{"compound": "a-TiO2-Ga2O3-SiO2 (20 mol% SiO2 and 17.6 mol% Ga2O3, balance TiO2)", "method": "r2SCAN+rVV10", "remark": "a learned potential made the glass", "clamped-ion relative permittivity": 4.13, "ε_static": 18.5}
{"compound": "a-La2O3-SiO2-HfO2-Al2O3 (34.8 mol% SiO2, 13.6 mol% HfO2 and 4.5 mol% Al2O3, balance La2O3)", "method": "r2SCAN+rVV10", "remark": "a learned potential made the glass", "clamped-ion relative permittivity": 3.68, "ε_static": 18.1}
{"compound": "a-B0.64N0.07H0.29 (ρ = 2.025 g/cm³)", "method": "r2SCAN+rVV10", "remark": "a learned potential made the glass", "clamped-ion relative permittivity": 8.55, "ε_static": 10.4}
{"compound": "a-Ta2O5-HfO2-Al2O3 (24.6 mol% HfO2 and 5.3 mol% Al2O3, balance Ta2O5)", "method": "r2SCAN+rVV10", "remark": "a learned potential made the glass", "clamped-ion relative permittivity": 4.03, "ε_static": 15.5}
{"compound": "amorphous Zr62Ta24Hf14 oxide", "method": "r2SCAN+rVV10", "remark": "a learned potential made the glass", "clamped-ion relative permittivity": 4.65, "ε_static": 22.8}
{"compound": "a-Se53Ge22As14Te11", "method": "r2SCAN+rVV10", "remark": "a learned potential made the glass", "clamped-ion relative permittivity": 7.68, "ε_static": 11.6}
{"compound": "amorphous Y90Hf10 oxide", "method": "r2SCAN+rVV10", "remark": "a learned potential made the glass", "clamped-ion relative permittivity": 3.92, "ε_static": 19.3}
{"compound": "a-Ti0.92Hf0.08O2", "method": "r2SCAN+rVV10", "remark": "a learned potential made the glass", "clamped-ion relative permittivity": 5.54, "ε_static": 28.3}
{"compound": "a-Se55Ge28Ga17", "method": "r2SCAN+rVV10", "remark": "a learned potential made the glass", "clamped-ion relative permittivity": 9.16, "ε_static": 18.3}
{"compound": "amorphous Ta50Bi26Nb24 oxide", "method": "r2SCAN+rVV10", "remark": "a learned potential made the glass", "clamped-ion relative permittivity": 4.51, "ε_static": 24.3}
{"compound": "a-Si0.46N0.33H0.21 (ρ = 2.543 g/cm³)", "method": "r2SCAN+rVV10", "remark": "a learned potential made the glass", "clamped-ion relative permittivity": 6.55, "ε_static": 10.5}
{"compound": "amorphous Si92La8 oxynitride with 65% N", "method": "r2SCAN+rVV10", "remark": "a learned potential made the glass", "clamped-ion relative permittivity": 3.67, "ε_static": 8.83}
{"compound": "a-Si0.45N0.15H0.4 (ρ = 2.065 g/cm³)", "method": "r2SCAN+rVV10", "remark": "a learned potential made the glass", "clamped-ion relative permittivity": 6.93, "ε_static": 9.48}
{"compound": "a-Si0.94Y0.06O1.09N0.59", "method": "r2SCAN+rVV10", "remark": "a learned potential made the glass", "clamped-ion relative permittivity": 2.92, "ε_static": 6.48}
{"compound": "amorphous Ga23La22Te55 oxide", "method": "r2SCAN+rVV10", "remark": "a learned potential made the glass", "clamped-ion relative permittivity": 4.07, "ε_static": 18.0}
{"compound": "a-SiO2-Al2O3 (29 mol% Al2O3, balance SiO2)", "method": "r2SCAN+rVV10", "remark": "a learned potential made the glass", "clamped-ion relative permittivity": 2.40, "ε_static": 5.44}
{"compound": "a-La2O3-SiO2-ZrO2 (28.4 mol% SiO2 and 22.4 mol% ZrO2, balance La2O3)", "method": "r2SCAN+rVV10", "remark": "a learned potential made the glass", "clamped-ion relative permittivity": 3.92, "ε_static": 20.8}
{"compound": "amorphous In60Sn24Si16 oxide", "method": "r2SCAN+rVV10", "remark": "a learned potential made the glass", "clamped-ion relative permittivity": 3.99, "ε_static": 13.4}
{"compound": "amorphous Y54Hf34Ti12 oxide", "method": "r2SCAN+rVV10", "remark": "a learned potential made the glass", "clamped-ion relative permittivity": 4.21, "ε_static": 20.5}
{"compound": "amorphous Hf64Si22Zr14 oxide", "method": "r2SCAN+rVV10", "remark": "a learned potential made the glass", "clamped-ion relative permittivity": 3.90, "ε_static": 17.3}
{"compound": "a-BaO-HfO2-Ta2O5 (30.5 mol% HfO2 and 13 mol% Ta2O5, balance BaO)", "method": "r2SCAN+rVV10", "remark": "a learned potential made the glass", "clamped-ion relative permittivity": 3.55, "ε_static": 14.7}
{"compound": "amorphous P2O5-doped SiO2 (8.1 mol% P2O5)", "method": "r2SCAN+rVV10", "remark": "a learned potential made the glass; the cells have voids", "clamped-ion relative permittivity": 2.19, "ε_static": 4.05}
{"compound": "a-Al2O3-B2O3-SiO2 (37.4 mol% B2O3 and 13.1 mol% SiO2, balance Al2O3)", "method": "r2SCAN+rVV10", "remark": "a learned potential made the glass", "clamped-ion relative permittivity": 2.45, "ε_static": 5.70}
{"compound": "a-B0.48C0.08N0.39H0.05 (ρ = 3.013 g/cm³)", "method": "r2SCAN+rVV10", "remark": "a learned potential made the glass; the glass is under strong stress", "clamped-ion relative permittivity": 5.77, "ε_static": 10.5}
{"compound": "a-Hf0.93La0.07O1.087N0.585", "method": "r2SCAN+rVV10", "remark": "a learned potential made the glass", "clamped-ion relative permittivity": 5.52, "ε_static": 24.6}
{"compound": "a-Ga0.46In0.35Sn0.19O1.595", "method": "r2SCAN+rVV10", "remark": "a learned potential made the glass", "clamped-ion relative permittivity": 4.03, "ε_static": 13.4}
{"compound": "a-Si0.6Al0.4O1.52N0.19", "method": "r2SCAN+rVV10", "remark": "a learned potential made the glass", "clamped-ion relative permittivity": 2.56, "ε_static": 5.66}
{"compound": "amorphous Ta58Pb36Nb6 oxide", "method": "r2SCAN+rVV10", "remark": "a learned potential made the glass", "clamped-ion relative permittivity": 4.49, "ε_static": 22.1}
{"compound": "amorphous SiO2-doped Al2O3 (18.2 mol% SiO2)", "method": "r2SCAN+rVV10", "remark": "a learned potential made the glass", "clamped-ion relative permittivity": 2.79, "ε_static": 8.02}
{"compound": "amorphous Bi65Ta22W13 oxide", "method": "r2SCAN+rVV10", "remark": "a learned potential made the glass", "clamped-ion relative permittivity": 4.85, "ε_static": 31.1}
{"compound": "amorphous Al60La40 oxynitride with 44% N", "method": "r2SCAN+rVV10", "remark": "a learned potential made the glass", "clamped-ion relative permittivity": 4.36, "ε_static": 18.6}
{"compound": "a-SnO2-ZnO-Al2O3-Ga2O3 (34.3 mol% ZnO, 10.7 mol% Al2O3 and 7.7 mol% Ga2O3, balance SnO2)", "method": "r2SCAN+rVV10", "remark": "a learned potential made the glass", "clamped-ion relative permittivity": 3.85, "ε_static": 13.3}